| Formula | Symmetry | System | Theory | Remark | Result |
|---|---|---|---|---|---|
| Al7P6Sb | Cm | at 1 GPa | PBEsol | - | hole effective mass (harmonic mean over directions) 0.342 m₀ |
| Ba3As2O8 | R-3m | - | r2SCAN | doubtful: two programs disagree under PBEsol | hole effective mass (harmonic mean over directions) 2.324 m₀ |
| GaAl3As2P2 | Pm | - | LAK | doubtful | hole effective mass (harmonic mean over directions) 0.330 m₀ |
| CBr4N2S3 | Pna2_1 | at 2 GPa | r²SCAN+D4 | - | hole effective mass (harmonic mean over directions) 2.317 m₀ |
| zinc aluminate spinel | Fd-3m | [001]–[110] shear strain: +4.5% | MGGAC | - | hole effective mass (harmonic mean over directions) 0.938 m₀ |
| Ba2Y2S5 | Ima2 | - | PBEsol | - | hole effective mass (harmonic mean over directions) 0.520 m₀ |
| Au2AsPO8 | P-4 | - | vdW-DF-cx | - | hole effective mass (harmonic mean over directions) 2.656 m₀ |
| Na5BiO5 | C2/m | - | mBJ | doubtful | hole effective mass (harmonic mean over directions) 3.056 m₀ |
| GeMg3O4 | R-3m | - | vdW-DF-C09 | doubtful | hole effective mass (harmonic mean over directions) 2.908 m₀ |
| CrP2 | P-6m2 | - | SCAN | doubtful: the gap is so narrow that the bands may be inverted | hole effective mass (harmonic mean over directions) 0.578 m₀ |
| CH4N2Se | Pmc2_1 | [100]–[001] shear strain: +1.8% | LDA | - | hole effective mass (harmonic mean over directions) 1.053 m₀; strain energy 0.016 meV atom⁻¹; shear stress 0.027 GPa |
| C18H10Cl2O2S2 | P-1 | at 4 GPa | mBJ | doubtful | hole effective mass (harmonic mean over directions) 3.923 m₀ |
| Pb5ZnSe6 | C2/m | - | r2SCAN | - | hole effective mass (harmonic mean over directions) 0.345 m₀ |
| tetragonal tungsten trioxide | P4/nmm | [100]–[001] shear strain: +6.75% | HSE06 | doubtful | hole effective mass (harmonic mean over directions) 1.532 m₀ |
| LaBi2O4Cl | P4/mmm | +1% biaxial strain parallel to (001) | TASK | - | hole effective mass (harmonic mean over directions) 1.222 m₀; median of the optical transition energies 7.831 eV |
| PbHfS3 | R3c | -1.6% biaxial strain parallel to (0001) | r2SCAN | - | hole effective mass (harmonic mean over directions) 0.647 m₀; strain energy 5.753 meV atom⁻¹; average in-plane stress (tensile positive) -2.379 GPa |
| Ba2SeH2 | I4/mmm | - | PBEsol | - | hole effective mass (harmonic mean over directions) 1.449 m₀; modulus of rigidity (Hill average) 18.49 GPa; VRH-averaged elastic modulus E 47.71 GPa; C11 80.18 GPa; C12 15.13 GPa |
| Ga2AlB3N6 | P-62m | - | rev-vdW-DF2 | doubtful | hole effective mass (harmonic mean over directions) 0.694 m₀ |
| Pb5Se4Te | P-3m1 | - | MVS | - | hole effective mass (harmonic mean over directions) 0.604 m₀ |
| Ge4RuP4 | P1 | - | MS2 | - | hole effective mass (harmonic mean over directions) 1.247 m₀ |
| CaMgPH | R-3m | +2% biaxial strain parallel to (0001) | r2SCAN | - | hole effective mass (harmonic mean over directions) 0.447 m₀; strain energy 5.795 meV atom⁻¹; average in-plane stress (tensile positive) 2.519 GPa |
| ordered Mg0.25Cd0.75S0.25Se0.75 | P3m1 | -3% biaxial strain parallel to (0001) | PBEsol | - | hole effective mass (harmonic mean over directions) 0.274 m₀; strain energy 13.61 meV atom⁻¹; average in-plane stress (tensile positive) -2.668 GPa |
| Sc2PbZrO6 | R3 | - | PBEsol | - | hole effective mass (harmonic mean over directions) 8.385 m₀; median of the optical transition energies 6.642 eV |
| Mg2HgZnS4 | I-42m | +0.75% shear strain between [100] and [001] | PBEsol | - | hole effective mass (harmonic mean over directions) 0.434 m₀; strain energy 0.114 meV atom⁻¹; shear stress 0.217 GPa |
| LiLaTe2 | R-3m | - | HLE17 | - | hole effective mass (harmonic mean over directions) 1.161 m₀ |
| orthorhombic barium titanate | - | - | TASK | doubtful | hole effective mass (harmonic mean over directions) 1.472 m₀ |
| CO2 | P42/mnm | - | rVV10 | doubtful | hole effective mass (harmonic mean over directions) 3.164 m₀ |
| cubic perovskite cesium cadmium fluoride | - | - | MS-B86bl | doubtful | hole effective mass (harmonic mean over directions) 1.164 m₀ |
| AgCuHgGeS4 | I-4 | - | r2SCAN | doubtful: the gap is so narrow that the bands may be inverted | hole effective mass (harmonic mean over directions) 0.202 m₀ |
| ordered Mg0.2Zn0.8S0.2Se0.8 | R3m | - | WC | - | hole effective mass (harmonic mean over directions) 0.318 m₀ |
| 1T-hafnium diselenide | - | +4.5% [1-100] uniaxial strain, lateral dimensions fixed | r²SCAN+rVV10 | - | hole effective mass (harmonic mean over directions) 0.600 m₀; strain energy 18.68 meV atom⁻¹; longitudinal stress in uniaxial tension (+) or compression (−) 5.178 GPa |
| BaSr2MgP2O | I4mm | - | PBEsol | doubtful | hole effective mass (harmonic mean over directions) 0.443 m₀ |